Simulation summary

According to B3LYP-D4/C-PCM with no outer waters, [Co(C2H6O7P2)(H2O)4] dissolved in water (octahedral, quartet, ligand bound by 2 phosphoryl O, protonated at alcohol O and phosphoryl O ×2; ligand, in any protonation state: 1-hydroxyethane-1,1-diphosphonate) has an internuclear distance between the most positively charged H and the O bonded to it of 0.973 Å, a vibrational zero-point energy of 543.1 kJ mol⁻¹ and a CN(Co) of 6.
According to optB88-vdW//r²SCAN+rVV10, the reaction O-H* + SiMe3(NMe2) → O-SiMe3* + HNMe2 (SiMe3(NMe2) = (dimethylamino)trimethylsilane) on dried a-SiO2 with strained, exposed Si sites and 1.4 free OH/nm² (1.45 nm² surface unit cell) (remark: r2SCAN+rVV10 missed its lab check on barriers; one patch of a glass that a learned potential made; the slab has a lower form) has a reaction barrier from the adsorbed state of 1.26 eV and a transition-state level, with the zero of energy at the separated reactants of -0.69 eV.
According to ωB97M-V//ωB97X-D3(BJ), the gas-phase dissociation Hf(NEt2)4 → Hf(NEt2)3 + NEt2 (remark: not checked against measurements) has an energy required to break the bond at T = 0 K of 4.18 eV.
At the PBEsol on rescaled r²SCAN geometries level, an isolated 3 nm thick (110) slab of Ir (Fm-3m) (d = 22 ML, current parallel to [001], T = 300 K) (remark: not checked against measurements) shows a conductance per unit width in the ballistic limit (Fermi energy shifted by -0.2 eV) of 47.4 G₀/nm, a conductance per unit width in the ballistic limit (Fermi energy shifted by -0.1 eV) of 49.8 G₀/nm, a conductance per unit width in the ballistic limit (Fermi energy shifted by +0.1 eV) of 52.3 G₀/nm and a conductance per unit width in the ballistic limit (Fermi energy shifted by +0.2 eV) of 53.1 G₀/nm.